Computed values

| formula | case | theory | remark | result |
|---|---|---|---|---|
| silylated SiO2 (α-cristobalite, (101) face) with 2.4 –OSi(CH₃)₃ and 2.4 residual OH per nm² | Cl atom (in Cl2OS; bonded to S; Cl-S 2.06 Å) of reacted SOCl2 (turned into CH3Cl2OS (with CH3 from the slab, on Si)), adsorbate coverage of 0.61 per nm² | r2SCAN ΔSCF on r2SCAN+rVV10 geometries | its lab check passed, but had no case like this; one of several forms of this termination; other products may be lower; less sure, as electrons probably drifted into a level that the hole pulls down | binding energy E_b of the chlorine 2p3/2 level with respect to the vacuum level of the surface without adsorbates (calibrated to one measured line) 204.92 eV |
| bare, unpassivated (100) MgO | C atom (bonded to O and 2 C) of intact adsorbed hexafluoroacetylacetone (enol), adsorbate coverage of 0.71 per nm² | r2SCAN on r2SCAN+rVV10 geometries | at best metastable, as a reacted form is lower; a bond of the surface opens; less sure, as electrons probably drifted into a level that the hole pulls down | Bader atomic charge q(C) in the core-hole final state, hole charge counted -0.37 e; adsorbate Bader electron gain in the core-hole state (overstates charge transfer) 0.21 |
| fluorinated α-Al2O3 (0001) surface with an F coverage of 10.2 nm⁻² | reaction Al(acac)* + F* + Hacac(g) → Al(acac)2* + HF(g) at a top Al atom (originally bonded to 3 F and 3 O), restructured surface, 1.37 nm² supercell | r2SCAN+rVV10 | not checked against measurements; crowded by its periodic images; the surface has many rebuilt forms, and lower ones may exist | ligand uptake energy (negative = exothermic) -0.47 eV |
| m-HfO2 | indium–lithium defect pair (In_Hf–Li_i), charge +1, spin 1/2, about C1 symmetry, nucleus: O with 2 Hf at 2.07 to 2.11 Å, 1 In at 2.28 Å and 1 O at 2.33 Å, 2.33 Å from the atom with the most spin | r2SCAN on HSE06 geometries | - | oxygen-17 quadrupole coupling constant (QCC) -7.57 MHz; spin-up minus spin-down electron count in the atom's Voronoi cell 0.398 electrons |